First-principles data

## Ca3GeAs (Pm-3m)
DFT-r2SCAN results
bulk modulus: 35 GPa

## RuPtAgTi (F-43m)
DFT-PBEsol results
formation energy: -0.20 eV per atom